Simulation summary

| crystal | symmetry | case | method | remark | result |
|---|---|---|---|---|---|
| polar orthorhombic HfO$_{2}$ (space group 29) with cation-site Mg at 3.12% and compensating O vacancies on 1.56% of the O sublattice | - | +2% biaxially strained (001) film, disorder represented by a single Hf$_{31}$MgO$_{63}$ SQS, concerted polarization flip, polar and spacer layers exchanging roles | LDA | not checked against measurements | ΔE$_{sw}$ (switching barrier) 24.8 meV per formula unit; energy offset of the reversed-polarization state from the starting state, without dopant migration 13.6 meV per formula unit; spontaneous polarization P$_{s}$ (half the switched charge along c) 48.1 μC/cm² |
| the gas-phase protolysis SiCl(CH3)(NH2)2 + NH3 → SiCl(NH2)3 + CH4 | - | - | ωB97M-V//ωB97X-D3(BJ) | - | Eckart tunneling correction factor for the highest transition state at 100 °C 6.5; Eckart tunneling correction factor for the highest transition state at 200 °C 2.7; Eckart tunneling correction factor for the highest transition state at 300 °C 1.9; Eckart tunneling correction factor for the highest transition state at 400 °C 1.6 |
| regular bond between Si and O near the interface of nitrided SiO$_{2}$/Si(001) | - | 0.9 Å into the amorphous SiO2 from interface 1, total charge 0, reaction: among the atoms of Si-O + H2O, a step that breaks O-H and forms Si-O and O-H | RPBE | one path at one site in one model; a more direct path may be much lower; a higher saddle may be missing; the reactants have a lower arrangement; not checked against measurements | E$_{TS}$ − E$_{IS}$ 2.09 eV |
| RhO(chd) adsorbed on Rh(100) | - | chd: 1,3-cyclohexadiene | r2SCAN+rVV10//rev-vdW-DF2 | the same calculation in rev-vdW-DF2 missed its lab check | ΔE$_{f}$ [Rh(s), CH$_{4}$(g), H$_{2}$O(g), H$_{2}$(g) reference] 5.50 eV |
| H interstitial near the interface between HfO$_{2}$ and Ga-terminated GaAs(001) | - | 4.4 Å into the amorphous HfO2 from interface 2, the lower cation-terminated (001) face of GaAs against HfO2, bonded to 1 O at charge +1, bonded to 2 Hf at charge -1, Fermi level at the VBM of GaAs, against H2 molecules | HISS | one site in one model; includes a wider rearrangement of the stack; not checked against measurements | E^f (q = +1) -2.20 eV |
| HfZrO4 | Pc | Sb on Hf's site, net spin 0 μB at charge -3 and 1 μB at charge -4, in a metastable form at charge -4 | DD-r2SCAN | one charge is never the lowest (negative U); the same atoms are lower as another defect; from an extrapolated curve; such barriers missed their lab check, and real ones can be far lower | classical electron trapping barrier from configuration-coordinate potential energy curves, defect charge -3 before capture 0.22 eV; Marcus barrier for conduction-band electron capture by the -3 charge state 0.21 eV |
| otherwise clean GaP(110) surface | - | reaction Al(CH3)2* → AlCH3* + CH3* (decomposition of an adsorbed fragment; the group's CH3 moves to a surface Ga atom that is bonded to its site, and its Al atom bonds to a surface P atom that is two bonds from its site) at two bonded surface atoms (Ga-CH3 and P-Al(CH3)2), cell area 1.25 nm² | transition-state theory on r2SCAN+rVV10 | this method missed its lab check on barriers; the surface rearranged as it relaxed | log₁₀(k$_{f}$ / s⁻¹) from the initial state, T = 400 °C 9.7; log₁₀(k$_{f}$ / s⁻¹) from the initial state, T = 550 °C 10.2; log₁₀(k$_{f}$ / s⁻¹) from the initial state, T = 700 °C 10.6 |
| reaction MoH2(EtCp)2* → MoH2(cyclo[C(CH2CH2)CHCHCHCH])(EtCp)* + H* on Mo(110) precovered with 1.7 (EtCp) per nm² | - | supercell area of 1.75 nm² | r2SCAN+rVV10//rev-vdW-DF2 | the same calculation in rev-vdW-DF2 missed its lab check on clean surfaces' barriers | transition-state level on the energy profile, with the gas-phase reactant as zero -3.26 eV; ΔE$_{TS}$ relative to the clean surface (gas-phase reference for both) 1.25 eV |
| bare CoSi2(111), ending in a Si-Co-Si trilayer | - | ordered monolayer of the carboxylic acid C13H26O2 (R-COOH → RCOO* + ½ H2, R = dodecyl), areal density 3.28 nm⁻², 2-molecule supercell | optB88-vdW on rev-vdW-DF2 geometries | this kind of calculation missed its lab check; such changes were mostly too negative; noisy by about 0.05 eV | ΔΦ -2.25 eV |
| α-cristobalite SiO2(101) with 4.9 single silanols per nm² | - | C atom (in C3H9O4Si; bonded to 3 H and Si) of the adsorbed product of the step O-SiMe2(OMe)* + O3 → O-SiMe(OMe)(OOOMe)* (earlier: SiMe2(OMe)2 binds at O-H and loses OMe as MeOH), coverage 0.61 per nm² | r2SCAN ΔSCF on r2SCAN+rVV10 geometries | not checked against measurements; the product may have lower forms | core-level C 1s binding-energy shift (relative to C bonded to 3 H and Si in gaseous SiMe2(OMe)2) 0.38 eV; initial-state part of the C 1s shift (relative to C bonded to 3 H and Si in gaseous SiMe2(OMe)2) 0.99 eV; final-state (screening) part of the C 1s shift (relative to C bonded to 3 H and Si in gaseous SiMe2(OMe)2) -0.61 eV |
| GaN(10-10), with one NH2 on each top Ga and one H on each top N, after replacing 4.1 NH2 per nm² by Br | - | reaction NH2(surface) + HBr(g) → Br(surface) + NH3(g), 0.99 nm² cell | r2SCAN+rVV10 | not checked against measurements | mean reaction energy between zero coverage and this coverage -1.08 eV; avg. reaction energy, initial coverage 2.0 nm⁻², final coverage as stated -0.96 eV |
| reaction of F⁻ with SiF$_{3}$-CH$_{2}$Cl in water that breaks the Si-C bond (cluster model of an as-made or post-plasma low-k film) | - | with 3 extra explicit water molecules and 1 M etchant, via an associative route | ωB97M-V/C-PCM//B3LYP-D4 | this method missed its lab check; the change with temperature is unreliable | base-10 logarithm of the per-bond Eyring rate in s⁻¹ at 80 °C and an etchant concentration of 1 mol L⁻¹ -3.7 |
| rutile SnO2 | P42/mnm | Sb on Sn's site next to Zn on Sn's site, charge +1, spin 1, about C1 symmetry, nucleus: Sn with 6 O at 2.00 to 2.16 Å, 2.16 Å from the atom with the most spin, mean of 2 alike | r2SCAN on HSE06 geometries | the isotropic part lacks core polarization | isotropic component of the tin-119 hyperfine tensor 78.4 MHz; A$_{dip}$(¹¹⁹Sn) (A∥ = A$_{iso}$ + 2A_dip) 3.05 MHz |
| Zn$_{2}$SnO$_{4}$ (P$_{4122}$) doped to 1.5×10²¹ cm⁻³ with Si on the Zn sublattice (6.25% of sites) | - | periodic supercell, dopant charge state q = 0, site next to 4 O, undoped r2SCAN cell parameters, site point group 2, SOC not included | HSE06 on r2SCAN geometries | this method missed its lab check; another form is close in energy, and other methods may prefer it | free-carrier optical mass for light polarised along c (rigid-band host, equal electron concentration) 0.556 m_e; optical mass tensor component normal to c for undoped host bands rigidly filled to the same electron density 0.573 m_e |
| gas-phase electron-impact dissociative ionization SeCl(NiPr$_{2}$) + e⁻ → NiPr$_{2}$⁺ (rearranged) + SeCl + 2e⁻ | - | - | CCSD(T)//ωB97X-D3(BJ) | not checked against measurements | reaction threshold energy from thermochemistry at 0 K 7.07 eV |
| Ga dangling bond back-bonded to three As atoms near the Al$_{2}$O$_{3}$/In$_{0.5}$Ga$_{0.5}$As(110) interface | - | 1.2 Å into the In0.5Ga0.5As from interface 1, the upper (110) face of In0.5Ga0.5As against Al2O3, total charge +1, reaction: Ga-H + H in a bond of the channel → bare Ga + H2 | HISS | one path at one site in one model; the bonds that change differ from those named; not checked against measurements | saddle-point energy referenced to the lone neutral dangling bond, a free H$_{2}$ molecule and a hole at the In$_{0.5}$Ga$_{0.5}$As VBM 0.33 eV; energy of the final configuration relative to an isolated uncharged dangling bond, H$_{2}$ in vacuum and a hole at the valence-band maximum of In$_{0.5}$Ga$_{0.5}$As -1.03 eV |